First-principles data

Calculations on MgMnF6 (R-3) with G₀W₀@HSE06 yield a smallest direct QP gap between same-spin bands from one-shot GW on HSE06 of 7.53 eV, a splitting between majority- and minority-spin conduction band edges in HSE06-based G0W0 of 0.48 eV, a HSE06+G0W0 band gap of 7.53 eV and an exchange splitting of the valence band maximum from G0W0 on top of HSE06 of 0.71 eV.
Calculations on CrF2 (P2_1/c) with G₀W₀@HSE06 yield a smallest direct QP gap between same-spin bands from one-shot GW on HSE06 of 5.96 eV, a splitting between majority- and minority-spin conduction band edges in HSE06-based G0W0 of 0.24 eV, a HSE06+G0W0 band gap of 5.72 eV and an exchange splitting of the valence band maximum from G0W0 on top of HSE06 of 5.28 eV.
With G₀W₀@HSE06, we obtain for eskolaite (Cr2O3) a smallest direct QP gap between same-spin bands from one-shot GW on HSE06 of 4.95 eV, a splitting between majority- and minority-spin conduction band edges in HSE06-based G0W0 of 0.00 eV, a HSE06+G0W0 band gap of 4.89 eV and an exchange splitting of the valence band maximum from G0W0 on top of HSE06 of 0.00 eV. In experiments on it, the band gap is 3.5 eV (eskolaite).
With G₀W₀@HSE06, we obtain for layered LiCrO2 a smallest direct QP gap between same-spin bands from one-shot GW on HSE06 of 5.68 eV, a splitting between majority- and minority-spin conduction band edges in HSE06-based G0W0 of 0.00 eV, a HSE06+G0W0 band gap of 5.63 eV and an exchange splitting of the valence band maximum from G0W0 on top of HSE06 of 0.00 eV.